{"formula": "VCuI2F", "sg": "P2/m", "xc": "DFT (PBEsol)", "formation energy per atom [eV atom⁻¹]": -0.8}
{"formula": "Sr2TiBiO6", "sg": "P4/mmm", "xc": "TPSS", "remark": "doubtful: it includes the strain energy of another functional's geometry", "formation energy per atom [eV atom⁻¹]": -2.4}
{"formula": "cubic NiCr2Se4 (nickel chromium selenide)", "sg": "No. 227", "xc": "DFT (PBE)", "remark": "doubtful", "net spin moment [Bohr magnetons per atom]": 0.6}
{"formula": "NiO2", "sg": "Fd-3m", "case": "-2% biaxial strain in the (001) plane", "xc": "DFT (PBE)", "strain energy Es [meV/atom]": 4.461, "average in-plane stress (tensile positive) [GPa]": -3.182}
{"formula": "calcite-type GaBO3", "sg": "No. 167", "case": "-1.5% strain applied along the [1-100] axis", "xc": "HSE06@PBE", "calculated band gap Eg [eV]": 6.1}
{"formula": "tetragonal Sr2ZrIrO6 (strontium zirconium iridium oxide)", "sg": "No. 123", "xc": "DFT (PBE)", "mass density [g cm⁻³]": 6.747, "average nearest-neighbour interatomic distance [angstrom]": 2.191, "lattice parameter a [angstrom]": 4.088, "c lattice constant [angstrom]": 8.169, "average of the 6 shortest interatomic distances from the Ir site [angstrom]": 2.030}
{"formula": "trigonal Pb2SbI", "sg": "No. 156", "xc": "DFT (PBE)", "formation energy per atom [eV atom⁻¹]": -0.3}
{"formula": "MgCdSe2", "sg": "I-42d", "xc": "MACE-MPA-0 (machine-learned potential)", "elastic constant C44 [GPa]": 22.52}
{"formula": "MgCd2HgTe4", "sg": "Pm", "xc": "DFT-LDA", "lattice parameter a [angstrom]": 7.839, "cell length b [angstrom]": 4.552, "c lattice constant [angstrom]": 7.857, "mass density [g cm⁻³]": 6.025, "average nearest-neighbour interatomic distance [angstrom]": 2.773, "conventional-cell β [deg]": 109.3}
{"formula": "tetragonal MgO (magnesium oxide)", "sg": "No. 123", "xc": "rev-vdW-DF2", "mass density [g cm⁻³]": 2.084, "average nearest-neighbour interatomic distance [angstrom]": 1.992, "lattice parameter a [angstrom]": 2.817, "c lattice constant [angstrom]": 4.045, "average of the 4 shortest interatomic distances from the Mg site [angstrom]": 1.992, "experimental value": "MgO (periclase, Fm-3m): density 3.58 g/cm³ (298 K)"}
{"formula": "trigonal SrCdZnAs2 (strontium cadmium zinc arsenide)", "sg": "No. 156", "xc": "PBEsol+U", "mean atomic volume [Å³ per atom]": 24}
{"formula": "orthorhombic AlB7P8", "sg": "No. 44", "xc": "PBE+D3(BJ)", "mean atomic volume [Å³ per atom]": 16}
{"formula": "tetragonal K2Ag2SeTe", "sg": "No. 99", "xc": "WC", "electron effective mass m* [m_0]": 0.12}
{"formula": "cubic Ca3AsF3", "sg": "No. 221", "xc": "r2SCAN meta-GGA", "formation energy per atom [eV atom⁻¹]": -2.8}
{"formula": "trigonal SnSi2Ge3", "sg": "No. 156", "case": "+3% (0001) biaxial strain", "xc": "DFT (PBEsol)", "lattice parameter a [angstrom]": 4.170, "c lattice constant [angstrom]": 9.839, "mass density [g cm⁻³]": 4.403, "average nearest-neighbour interatomic distance [angstrom]": 2.451, "minimum distance from Ge to its nearest neighbors [angstrom]": 2.392, "maximum distance from Ge to its first-shell neighbors [angstrom]": 2.649}
{"formula": "cubic Zr3VC4 (zirconium vanadium carbide)", "sg": "No. 221", "xc": "DFT (PBEsol)", "DOS near EF (about ±0.2 eV) [states/eV per atom]": 0.337}